Relaxed structures from a DFT study of an ordered monolayer of the amine C18H39N (R-NH2 → RNH2*, R = octadecyl) on bare CoSi2(111), ending in a Si-Co-Si trilayer

They can include metastable forms, forms that only their symmetry keeps from distorting, and reference structures, such as a clean host or a free molecule. Many lattices were held, and may come from another functional. Learned potentials proposed many of the starting structures, and made any amorphous part.

A slab (36 C, 15 Co, 78 H, 2 N and 30 Si atoms), relaxed in rev-vdW-DF2 with the first 15 atoms held:
161
Lattice="-9.3821 3.2501 0 0 -6.5001 0 0 0 54" pbc="T T F"
Si -5.629 -3.25 1
Si -1.876 -3.25 1
Si -7.506 0 1
Si -3.753 0 1
Si 0 0 1
Co -3.753 -4.333 1.766
Co 0 -4.333 1.766
Co -5.629 -1.083 1.766
Co -1.877 -1.083 1.766
Co -7.506 2.167 1.766
Si -1.877 -5.417 2.532
Si -7.506 -2.167 2.532
Si -3.753 -2.167 2.532
Si 0 -2.167 2.532
Si -5.629 1.083 2.532
Si -3.742 -4.34 4.049
Si -1.868 -1.083 4.045
Si -7.492 2.149 4.049
Si 0 -4.341 4.064
Si -5.619 -1.1 4.06
Co -1.876 -5.42 4.893
Co -7.503 -2.177 4.872
Co -3.74 -2.162 4.876
Co -9.379 1.086 4.872
Co -5.611 1.063 4.874
Si -0.002 -6.495 5.703
Si -5.621 -3.252 5.653
Si -1.866 -3.251 5.686
Si -7.505 -0.008 5.665
Si -3.75 -0.005 5.723
Si -1.871 -5.429 7.221
Si -7.484 -2.19 7.202
Si -3.733 -2.178 7.194
Si -9.378 1.096 7.19
Si -5.628 1.057 7.196
Co -5.601 -3.276 7.939
Co -9.36 -3.244 8.015
Co -1.862 -3.25 7.987
Co -7.522 -0.023 7.965
Co -3.761 -0.028 8.051
Si -3.747 -4.343 8.702
Si -0.012 -4.325 8.743
Si -5.649 -1.108 8.689
Si -1.858 -1.093 8.715
Si -7.493 2.146 8.695
H -6.813 -2.164 10.503
H -1.361 -5.253 10.553
N -6.087 -1.438 10.638
N -0.529 -4.663 10.734
H -4.455 -2.697 10.934
H -6.539 -0.588 11.004
H -8.717 1.069 10.974
H -1.672 -2.974 11.133
H -9.208 -2.043 11.145
H -3.821 -0.218 11.053
C -5.001 -1.941 11.528
C -0.873 -3.539 11.646
C -9.073 0.627 11.924
C -4.088 -0.803 11.954
H -3.142 -1.239 12.321
H -8.233 0.04 12.348
H -8.01 -3.259 12.359
H -5.448 -2.449 12.404
H -3.605 -4.607 12.456
H -0.925 -0.947 12.481
H -1.277 -3.944 12.59
H -5.636 0.536 12.712
C -0.081 -1.523 12.91
C -4.665 0.109 13.035
C -8.334 2.693 13.269
C -3.708 1.255 13.356
H -2.7 0.833 13.548
H -7.443 2.123 13.596
H -0.464 -1.982 13.843
H -7.46 -1.167 13.845
H -3.058 -2.616 13.946
H -4.873 -0.478 13.952
H -0.299 -5.56 14.065
H -5.131 -3.97 14.376
C -8.749 -2.828 14.369
C -4.123 -4.395 14.553
C -7.697 -1.783 14.734
C -3.139 -3.263 14.839
H -2.127 -3.692 14.992
H -6.75 -2.288 15.008
H -7.015 0.885 15.306
H -9.016 3.094 15.276
H -2.51 -0.608 15.371
H -4.219 1.461 15.449
H -9.121 -0.423 15.635
H -4.527 -2.003 15.919
C -8.137 -0.872 15.882
C -3.504 -2.407 16.049
C -7.143 0.244 16.199
C -2.531 -1.252 16.273
H -1.503 -1.655 16.378
H -6.145 -0.197 16.396
H -1.884 -5.098 16.82
H -6.529 -3.591 16.766
H -8.307 -1.486 16.788
H -3.544 -3.041 16.956
H -8.569 1.519 17.217
H -3.897 -0.007 17.397
C -7.553 1.11 17.391
C -2.867 -0.405 17.497
C -1.898 -5.746 17.719
C -6.584 2.261 17.661
H -0.868 -6.144 17.818
H -5.562 1.854 17.798
H -5.966 -1.581 18.22
H -1.265 -3.091 18.284
H -7.637 0.476 18.295
H -2.883 -1.049 18.398
H -7.981 -2.995 18.755
C -2.238 -4.908 18.949
H -3.271 -4.517 18.852
C -6.953 -3.391 18.879
C -5.989 -2.229 19.118
C -1.277 -3.744 19.179
H -4.959 -2.625 19.226
H -0.245 -4.136 19.278
H -5.361 0.43 19.684
H -2.249 -5.558 19.845
H -6.987 -4.034 19.779
H -0.652 -1.091 19.764
H -7.368 -0.993 20.24
H -2.656 -2.523 20.315
C -6.337 -1.387 20.345
C -1.623 -2.913 20.414
C -5.372 -0.224 20.578
C -0.663 -1.75 20.655
H -4.341 -0.617 20.673
H -9.013 1.107 20.748
H -0.026 -5.609 21.24
H -4.738 -4.069 21.166
H -6.355 -2.035 21.242
H -1.637 -3.57 21.305
H -6.744 1.001 21.72
H -2.036 -0.532 21.801
C -5.712 0.608 21.815
C -1.004 -0.925 21.895
C -0.04 -6.265 22.133
C -4.75 -4.73 22.055
H -3.718 -5.123 22.151
H -8.392 -3.411 22.23
H -4.093 -2.066 22.673
H -8.765 -0.352 22.716
H -5.723 -0.048 22.706
H -1.013 -1.584 22.784
H -6.121 -3.509 23.197
H -1.409 -5.039 23.27
C -5.092 -3.905 23.297
C -0.379 -5.431 23.369
C -4.116 -2.752 23.536
C -8.787 -1.024 23.59
H -3.09 -3.128 23.684
H -7.759 -1.396 23.742
H -5.109 -4.57 24.18
H -0.388 -6.087 24.259
H -4.389 -2.164 24.427
H -9.058 -0.422 24.472

A slab (36 C, 15 Co, 78 H, 2 N and 30 Si atoms), relaxed in rev-vdW-DF2 with the first 15 atoms held:
161
Lattice="-9.3821 3.2501 0 0 -6.5001 0 0 0 54" pbc="T T F"
Si -5.629 -3.25 1
Si -1.876 -3.25 1
Si -7.506 0 1
Si -3.753 0 1
Si 0 0 1
Co -3.753 -4.333 1.766
Co 0 -4.333 1.766
Co -5.629 -1.083 1.766
Co -1.877 -1.083 1.766
Co -7.506 2.167 1.766
Si -1.877 -5.417 2.532
Si -7.506 -2.167 2.532
Si -3.753 -2.167 2.532
Si 0 -2.167 2.532
Si -5.629 1.083 2.532
Si -5.631 -1.09 4.045
Si -7.494 2.153 4.046
Si -3.751 -4.34 4.063
Si -9.376 -1.102 4.065
Si -1.872 -1.098 4.051
Co -1.88 -5.433 4.888
Co -7.503 -2.18 4.872
Co -3.761 -2.162 4.883
Co -9.373 1.076 4.873
Co -5.618 1.077 4.876
Si -1.878 -3.25 5.626
Si -5.624 -3.253 5.691
Si -9.377 -3.248 5.694
Si -7.503 -0.008 5.668
Si -3.756 0.003 5.723
Si -1.881 -5.442 7.22
Si -7.49 -2.177 7.194
Si -3.753 -2.156 7.214
Si -9.354 1.092 7.197
Si -5.622 1.072 7.192
Co -1.859 -3.26 7.909
Co -5.622 -3.264 7.997
Co -9.37 -3.247 8.009
Co -7.49 -0.014 7.962
Co -3.753 0.009 8.06
Si -3.757 -4.32 8.708
Si -0.005 -4.331 8.67
Si -5.634 -1.083 8.721
Si -1.863 -1.097 8.705
Si -7.5 2.153 8.702
H -2.802 -3.029 10.529
H -8.278 -0.075 10.563
N -3.421 -3.848 10.679
N -9.068 -0.736 10.685
H -8.015 -2.529 10.877
H -5.601 1.202 10.925
H -5.171 -2.773 10.958
H -2.856 -4.613 11.074
H -0.47 -3.461 11.095
H -1.075 0.219 11.08
C -4.584 -3.503 11.541
C -8.672 -1.904 11.513
C -5.423 1.771 11.858
C -0.493 -5.964 11.97
H -8.806 1.924 12.077
H -6.418 2.118 12.195
H -8.089 -1.561 12.385
H -5.866 -0.937 12.366
H -4.223 -3.015 12.467
H -1.825 -1.905 12.522
H -1.149 -5.338 12.61
H -3.852 0.454 12.607
C -0.039 -0.697 12.752
C -4.83 0.863 12.934
C -1.175 -1.531 13.341
C -5.767 -0.296 13.263
H -6.779 0.114 13.462
H -0.004 -3.342 13.562
H -8.747 2.865 13.574
H -6.376 -2.931 13.869
H -4.635 1.454 13.851
H -2.421 -3.953 14.033
H -1.824 -0.886 13.966
C -0.657 -2.699 14.185
H -4.315 -1.541 14.284
C -5.331 -1.134 14.461
C -1.75 -3.555 14.822
C -6.294 -2.281 14.761
H -7.31 -1.87 14.929
H -0.567 -5.362 15.004
H 0 -2.3 14.983
H -6.891 1.563 15.326
H -5.246 -0.483 15.354
H -2.387 -2.917 15.465
H -2.967 0.544 15.536
C -1.196 -4.717 15.65
H -4.868 -3.526 15.81
C -5.891 -3.129 15.965
C -6.849 2.21 16.224
C -2.28 -5.567 16.313
H -0.516 -4.319 16.428
H -7.875 2.607 16.363
H -1.112 -0.883 16.472
H -7.458 -0.444 16.8
H -5.835 -2.488 16.867
H -2.899 -4.924 16.969
H -3.509 -1.456 17.023
C -1.725 -0.236 17.129
H -5.435 0.976 17.302
C -6.463 1.369 17.438
C -7.416 0.204 17.698
C -2.814 -1.077 17.797
H -8.444 0.596 17.837
H -1.661 -2.904 17.949
H -1.033 0.151 17.902
H -8.015 -2.452 18.285
H -6.423 2.016 18.336
H -4.06 -3.463 18.505
H -3.422 -0.428 18.458
C -2.268 -2.252 18.608
H -5.995 -1.021 18.773
C -7.024 -0.633 18.913
C -7.972 -1.8 19.18
C -3.361 -3.086 19.277
H -9.001 -1.411 19.323
H -2.218 -4.919 19.427
H -1.571 -1.874 19.382
H -6.983 0.018 19.808
H -8.563 2.044 19.785
H -3.965 -2.434 19.938
H -4.608 1.021 19.999
C -2.818 -4.263 20.088
H -6.543 -3.021 20.253
C -7.571 -2.632 20.397
C -8.519 2.703 20.675
C -3.91 -5.091 20.767
H -0.165 -0.157 20.813
H -2.115 -3.885 20.856
H -2.757 -0.415 20.934
H -7.525 -1.977 21.288
H -9.122 0.056 21.292
H -4.514 -4.434 21.422
H -5.156 -0.965 21.52
C -3.36 0.243 21.59
H -7.095 1.483 21.758
C -8.122 1.877 21.898
C -9.075 0.717 22.181
H -0.718 -2.137 22.32
C -4.442 -0.589 22.279
H -3.295 -2.415 22.393
H -2.66 0.634 22.353
H -0.311 -5.2 22.809
H -8.076 2.536 22.786
H -5.683 -3 23.025
H -5.031 0.063 22.955
C -3.882 -1.77 23.074
H -7.659 -0.505 23.264
C -8.683 -0.111 23.405
C -0.266 -4.515 23.673
C -4.966 -2.6 23.76
H -3.165 -1.393 23.828
H -1.288 -4.142 23.853
H -4.539 -3.454 24.309
H -8.636 0.551 24.29
H -5.537 -1.991 24.481
H -9.346 -1.855 24.552

A slab (36 C, 15 Co, 78 H, 2 N and 30 Si atoms), relaxed in rev-vdW-DF2 with the first 15 atoms held:
161
Lattice="-9.3821 3.2501 0 0 -6.5001 0 0 0 54" pbc="T T F"
Si -5.629 -3.25 1
Si -1.876 -3.25 1
Si -7.506 0 1
Si -3.753 0 1
Si 0 0 1
Co -3.753 -4.333 1.766
Co 0 -4.333 1.766
Co -5.629 -1.083 1.766
Co -1.877 -1.083 1.766
Co -7.506 2.167 1.766
Si -1.877 -5.417 2.532
Si -7.506 -2.167 2.532
Si -3.753 -2.167 2.532
Si 0 -2.167 2.532
Si -5.629 1.083 2.532
Si -5.616 -1.088 4.047
Si -1.863 -1.098 4.048
Si -7.497 2.161 4.048
Si -3.755 -4.342 4.066
Si -9.374 -1.097 4.06
Co -1.878 -5.423 4.873
Co -7.494 -2.16 4.877
Co -3.742 -2.167 4.876
Co -9.367 1.065 4.872
Co -5.632 1.077 4.893
Si -9.376 -3.252 5.643
Si -1.873 -3.26 5.685
Si -5.616 -3.249 5.677
Si -7.505 -0.006 5.725
Si -3.756 0.005 5.703
Si -1.851 -5.444 7.206
Si -7.497 -2.176 7.201
Si -3.734 -2.164 7.198
Si -9.378 1.055 7.187
Si -5.63 1.072 7.22
Co -9.358 3.212 7.924
Co -5.612 -3.25 7.97
Co -1.873 -3.282 7.999
Co -3.736 0.006 8.017
Co -7.521 -0.026 8.056
Si -0.016 -4.356 8.718
Si -3.743 -4.333 8.729
Si -5.616 -1.083 8.696
Si -1.871 -1.111 8.698
Si -7.494 2.159 8.707
H -0.482 -5.962 10.469
H -5.212 1.751 10.611
N -0.143 -4.999 10.657
N -4.236 -4.421 10.719
H -7.438 -1.955 10.703
H -4.53 -2.354 10.818
H -3.708 -5.182 11.171
H -0.877 -4.474 11.153
H -2.104 -2.826 11.173
H -8.159 0.384 11.319
C -8.252 -1.753 11.424
C -4.196 -3.154 11.505
C -2.802 -2.851 12.033
H -2.985 -0.712 12.004
H -5.908 -0.322 12.033
C -8.064 -0.404 12.094
H -8.263 -2.572 12.166
H -4.923 -3.21 12.335
H -0.611 -1.212 12.632
H -2.48 -3.652 12.732
C -2.754 -1.5 12.75
C -6.714 -0.262 12.792
H -8.877 -0.244 12.83
H -6.797 1.895 12.869
C -1.403 -1.211 13.407
H -1.533 -5.55 13.483
H -3.553 -1.453 13.516
H -6.553 -1.113 13.485
C -6.621 1.051 13.568
H -4.463 1.269 13.572
H -1.154 -2.041 14.098
C -1.369 0.106 14.184
H -8.592 -2.944 14.252
H -7.45 1.095 14.303
C -5.298 1.263 14.3
H -5.546 -3.093 14.467
H -2.22 0.135 14.894
C -0.066 -6.166 14.953
H -0.25 -4.011 15.043
H -3.138 -3.618 15.01
H -5.103 0.4 14.967
C -5.275 -3.947 15.12
C -0.038 -4.851 15.734
H -7.272 -1.328 15.695
H -9.288 2.74 15.653
C -3.93 -3.66 15.784
H -6.067 -3.993 15.893
H -4.192 -1.519 15.927
H -3.658 -4.507 16.445
C -8.089 -1.343 16.443
H -0.86 -4.846 16.476
H -1.785 -2.023 16.48
C -3.92 -2.363 16.592
H -8.308 0.807 16.572
H -7.864 -2.192 17.119
C -8.066 -0.041 17.245
H -5.922 0.256 17.169
C -2.575 -2.07 17.255
H -4.712 -2.405 17.365
H -2.834 0.073 17.408
H -2.301 -2.918 17.913
C -6.726 0.228 17.93
H -0.429 -0.449 17.975
H -8.871 -0.061 18.005
C -2.568 -0.777 18.069
H -6.967 2.375 18.078
H -4.562 -4.659 18.632
H -6.479 -0.622 18.597
C -1.226 -0.492 18.743
C -6.703 1.525 18.74
H -3.364 -0.821 18.838
H -1.473 -4.847 18.899
H -0.962 -1.342 19.402
C -5.355 1.804 19.405
H -8.455 -2.14 19.468
H -7.495 1.49 19.513
C -1.214 -5.7 19.559
H -5.582 -2.549 19.555
H -3.191 -3.096 20.147
H -5.091 0.954 20.064
C -5.334 -3.402 20.219
C -9.253 -2.176 20.235
H -2.012 -5.741 20.326
H -0.089 -3.279 20.396
C -3.996 -3.133 20.908
H -8.997 -3.032 20.892
H -6.139 -3.434 20.978
H -7.082 -0.609 20.963
H -4.245 -0.99 21.066
C -9.226 -0.886 21.055
H -3.747 -3.986 21.569
H -1.847 -1.504 21.64
C -3.984 -1.842 21.726
C -7.879 -0.635 21.732
H -0.643 -4.167 21.821
H -8.103 1.511 21.909
C -2.645 -1.557 22.406
H -7.636 -1.494 22.388
H -5.695 0.938 22.386
H -4.783 -1.886 22.491
H -2.946 0.576 22.576
C -7.83 0.652 22.555
H -2.377 -2.409 23.063
H -0.501 0.128 23.103
C -2.645 -0.266 23.228
C -6.46 0.913 23.184
H -8.601 0.614 23.348
H -6.665 -3.422 23.364
H -6.191 0.059 23.833
C -1.29 0.039 23.868
H -3.423 -0.336 24.011
C -6.402 2.209 23.992
H -1.313 -5.52 24.44
H -5.395 -4.112 24.403
H -0.989 -0.765 24.56
H -7.111 2.187 24.836
